{"compound": "MgCd6Te7", "space_group": "Cm, No. 8", "system": "Sb incorporated on the Cd sublattice (site 3 of 3), 1-in-12 replacement", "method": "MACE-MPA-0 (machine-learned potential)", "substitution energy [eV]": 1.96}
{"compound": "La2ZnGe", "space_group": "Fm-3m", "system": "K substituting for La, 1 in 16", "method": "PET-OMat-S (machine-learned potential)", "substitution energy [eV]": 1.56}
{"compound": "roquesite (copper indium disulfide)", "system": "Ag incorporated on the In sublattice, 1-in-8 replacement", "method": "LDA", "remark": "doubtful: it includes the strain energy of another functional's geometry", "substitution energy [eV]": 1.54}
{"compound": "Rb2Mg3GeP4", "space_group": "C222, No. 21", "system": "C incorporated on the P sublattice, 1-in-16 replacement", "method": "vdW-DF2", "remark": "doubtful: it includes the strain energy of another functional's geometry", "substitution energy [eV]": 3.05}
{"compound": "2H-molybdenum(IV) selenide", "space_group": "P63/mmc, No. 194", "system": "Y incorporated on the Mo sublattice, 1-in-8 replacement", "method": "mBEEF", "remark": "doubtful: it includes the strain energy of another functional's geometry", "substitution energy [eV]": 0.37}
{"compound": "MgZrRhCu", "space_group": "F-43m, No. 216", "system": "Hf incorporated on the Zr sublattice, 1-in-8 replacement", "method": "PET-OMAD-S (machine-learned potential)", "substitution energy [eV]": -0.04}
{"compound": "HfFeZn4", "space_group": "F-43m, No. 216", "system": "Ti incorporated on the Hf sublattice, 1-in-4 replacement", "method": "r2SCAN", "remark": "doubtful: a missing or small moment may come from starting with too little spin, or none", "substitution energy [eV]": 0.36}
{"compound": "tetradymite-type Bi2Se2Te", "system": "Si incorporated on the Se sublattice, 1-in-14 replacement", "method": "LDA", "remark": "doubtful: it includes the strain energy of another functional's geometry", "substitution energy [eV]": 2.13}
{"compound": "Ta2NbW3", "space_group": "C2/m, No. 12", "system": "Hf incorporated on the Ta sublattice (site 2 of 3), 1-in-12 replacement", "method": "PBEsol", "substitution energy [eV]": 0.67}
{"compound": "macedonite (lead(II) titanate)", "system": "Ru incorporated on the Ti sublattice, 1-in-8 replacement", "method": "r2SCAN+rVV10", "substitution energy [eV]": 7.23}
{"compound": "NiAs-type titanium(II) selenide", "space_group": "P63/mmc, No. 194", "system": "Ru incorporated on the Ti sublattice, 1-in-18 replacement", "method": "r2SCAN", "substitution energy [eV]": 2.56}
{"compound": "two-layer pseudowollastonite (monocalcium silicate)", "space_group": "C2/c, No. 15", "system": "Cr incorporated on the Si sublattice (site 2 of 2), 1-in-6 replacement", "method": "PBEsol", "substitution energy [eV]": 3.74}